At the r2SCAN+rVV10 and r2SCAN level, MgBeTe2 (space group Pmn2_1, No. 31) shows a centre of the most intense infrared absorption band of 382 cm^-1, an infrared intensity IIR of the strongest IR-active phonon of 366 km/mol, a total infrared absorption intensity of 1441 km/mol and a highest polar longitudinal optical phonon frequency of 475 cm^-1.